Calculated properties

one NO molecule on free-standing monolayer 1H-MoS2 with a vacancy of one Mo and all its six S neighbours, in its physisorption well by r²SCAN+rVV10 (remark: the molecule can also react with the sheet) → intramolecular N–O distance 1.156 Å, maximum displacement of the membrane atoms 0.01 Å, net spin magnetic moment μ<sub>s</sub> 6.93 μ_B